Calculated properties

tetragonal Sc2ZrPd (space group P4/mmm, tetragonal)
functional: PET-OMAD-S (machine-learned potential)
K0: 81 GPa

trigonal LaCrN2 (space group P3121, trigonal)
functional: MACE-MPA-0 (machine-learned potential)
K0: 141 GPa

MgY (space group Pm-3m), on the lattice of MgLa
functional: LDA
K0: 30 GPa
measured: unstrained MgY (Pm-3m): bulk modulus = 42 GPa (Voigt average from measured stiffnesses)

Nb4ZnAlC2 (space group P-6m2)
functional: PET-OMat-S (machine-learned potential)
K0: 151 GPa

hexagonal Zr4HgC2Bi (space group P-6m2, hexagonal)
functional: MACE-MPA-0 (machine-learned potential)
K0: 124 GPa

Cu2SiTe3 (space group Imm2)
functional: r2SCAN
K0: 58 GPa

CsCl-type InLa
functional: PBEsol
K0: 55 GPa

rhombohedral CdSc4Ir2 (space group R-3m, rhombohedral)
functional: HSE06
K0: 115 GPa

trigonal Ga2AlAs2Bi (space group P3m1, trigonal)
functional: GAM
K0: 42 GPa

Ni7Sb (space group Fm-3m)
functional: PET-OMat-S (machine-learned potential)
K0: 178 GPa

tetragonal KAgZn2F6 (space group P4/mmm, tetragonal)
functional: PET-MAD-S 1.6 (machine-learned potential)
K0: 89 GPa

orthorhombic Nb3W2Mo3 (space group Immm, orthorhombic)
functional: PET-OMat-S (machine-learned potential)
K0: 232 GPa

Si3CoPt4 (space group C2/m)
functional: PET-OMat-S (machine-learned potential)
K0: 165 GPa

orthorhombic Ba4MgZn3Ge4 (space group Imm2, orthorhombic)
functional: PBEsol
K0: 42 GPa

orthorhombic EuIn2 (space group Imma, orthorhombic)
functional: PBEsol
K0: 44 GPa

Cd5SSeTe3 (space group R3m)
functional: PET-MAD-S 1.6 (machine-learned potential)
K0: 42 GPa

Ca6Sc2O (space group Fm-3m)
functional: SevenNet-l3i5 (machine-learned potential)
K0: 26 GPa

orthorhombic Ag7Cu (space group Cmmm, orthorhombic)
functional: PBEsol
K0: 123 GPa

tetragonal Ba2AsH (space group P4/nmm, tetragonal)
functional: HSE06
K0: 35 GPa

monoclinic AgNbO3 (space group C2/m, monoclinic)
functional: r2SCAN
K0: 67 GPa

orthorhombic ZrPtAu7 (space group Imm2, orthorhombic)
functional: r2SCAN
K0: 151 GPa

tetragonal Rb2ZnSnTe4 (space group I-42m, tetragonal)
functional: PET-OMAD-S+D3(BJ) (machine-learned potential)
K0: 24 GPa

monoclinic Al4NP2As (space group Pm, monoclinic)
functional: PBEsol
K0: 95 GPa

orthorhombic Zr2NbMn2 (space group Immm, orthorhombic)
functional: PBEsol
K0: 163 GPa